DFT results

formula  case  theory  remark  result
N_O in low-density a-InGaZnO4 (5.24 g/cm³)  site mean, EF set to the CBM, μ values = ½E(N2) and ½E(O2)  DD-PBE0  a learned potential made the glass; not checked against measurements, and a related check on crystals missed; a single hole may be bound too weakly  energy required to form the defect in charge state 0 4.61 eV
Ir(CH3NC(CH2)NCH3)(CO)2 adsorbed on Si-terminated IrSi(011) (axes b < a < c)  -  RPBE//rev-vdW-DF2  the same calculation in rev-vdW-DF2 missed its lab check  reaction energy of formation from solid iridium and the gases CH4, NH3, H2O and H2 8.81 eV
cyclo[C(CH3)CH2CH2CHCH] adsorbed on Ir(111)  -  RPBE//rev-vdW-DF2  the same calculation in rev-vdW-DF2 missed its lab check  ΔE_form (ref. CH4(g) and H2(g)) 6.33 eV
adsorbed CHCH(O)CHCHC on W(110)  -  RPBE//rev-vdW-DF2  the same calculation in rev-vdW-DF2 missed its lab check  formation energy relative to CH4(g), H2O(g) and H2(g) 5.36 eV
peroxide state of self-trapped holes (charge +2) in amorphous In-Ga oxide with cation ratio In:Ga = 1:1  arithmetic mean over sites at the VB maximum, EC − EF = 0, reference: pristine film  DFT-r2SCAN  a learned potential made the glass; not checked against measurements, and a related check on crystals missed  energy required to form the defect in charge state +2 2.83 eV
SiCl3 adsorbate on the Si termination of TiSi(210) (axis convention b < c < a)  -  optB88-vdW//rev-vdW-DF2  the same calculation in rev-vdW-DF2 missed its lab check  formation energy relative to HCl(g), SiH4(g) and H2(g) -4.09 eV
Al(CH2CHCH2)(CH3) adsorbed on Al/Rh-terminated RhAl(110)  -  r²SCAN+rVV10//rev-vdW-DF2  the same calculation in rev-vdW-DF2 missed its lab check  energy of formation from Al(s), CH4(g) and H2(g) 1.88 eV
F on O's site in amorphous Ga-Zn oxide (Ga:Zn = 5:1)  at an O site originally bonded to Ga at 1.83 Å, Ga at 1.86 Å, Ga at 1.93 Å, Fermi level at the conduction band minimum, against ½F2 and ½O2  DFT-r2SCAN  a learned potential made the glass; not checked against measurements; one site in one model  energy required to form the defect in charge state +1 0.36 eV
N on O's site in amorphous Ga-Zn oxide (Ga:Zn = 1:2)  at an O site originally bonded to Zn at 1.95 Å, Zn at 1.97 Å, Zn at 2.00 Å, Zn at 2.02 Å, Fermi level at the conduction band minimum, against ½N2 and ½O2  DFT-r2SCAN  a learned potential made the glass; not checked against measurements, and a related check on crystals missed; one site in one model  energy required to form the defect in charge state +1 5.58 eV; energy required to form the defect in charge state -1 3.95 eV
O2 interstitial in amorphous In2O3  adjacent to a void, where the 0 charge state is a spin-triplet O2 molecule with one O coordinated to In at 2.50 Å and the other to no cation, EF at the conduction band edge, with respect to gaseous O2  DFT-r2SCAN  a learned potential made the glass; not checked against measurements, and a related check on crystals missed; without dispersion; one site in one model  energy required to form the defect in charge state 0 1.16 eV; energy required to form the defect in charge state -1 0.12 eV
CHOH* on the Si-terminated hexagonal MoSi2(10-11) surface  -  r²SCAN+rVV10//rev-vdW-DF2  the same calculation in rev-vdW-DF2 missed its lab check  formation energy relative to CH4(g), H2O(g) and H2(g) 1.39 eV
O adatom on Si-terminated C54-TiSi2(111) with 13.2 preadsorbed Si atoms per nm²  cell cross-section 1.36 nm^2  optB88-vdW//rev-vdW-DF2  the same calculation in rev-vdW-DF2 missed its lab check on clean surfaces; the search may have missed a lower arrangement of the layer  ΔE_form (ref. H2O(g) and H2(g)) -1.09 eV; change in E_ads with respect to the pristine surface (positive = less strongly bound) 0.12 eV